First-principles data

formula	symmetry	case	method	result
orthorhombic Nb<sub>2</sub>WMo<sub>9</sub>	Immm, orthorhombic	-	HSE	E<sub>f</sub> -0.07 eV atom⁻¹
tetragonal Sr<sub>2</sub>PBr	I4<sub>1</sub>/amd, tetragonal	-	WC	computed VBM–CBM gap 1.23 eV
trigonal TiPtS<sub>3</sub>Se	P3m1, trigonal	-	r²SCAN	magnetization M 0.05 μ_B/atom
tetragonal YCuOTe	P4/nmm, tetragonal	-	GGA-PBEsol	compression modulus 84 GPa
Mn3FeNi2	P4/mmm	-1.5% biaxial strain in the (110) plane	r²SCAN	lowest zone-centre optic mode frequency (negative when imaginary) 145.3 cm⁻¹
trigonal Zr<sub>2</sub>Sn<sub>2</sub>PtS<sub>10</sub>	P-3m1, trigonal	-	HSE06+D3(BJ)	computed VBM–CBM gap 1.08 eV
K2NaLiSSe	Pmm2	-1% biaxial strain in the (100) plane	r²SCAN	mean atomic volume 25.0 A^3/atom
Ti2NbCN2	Imm2	-	optPBE-vdW	E<sub>f</sub> -1.41 eV atom⁻¹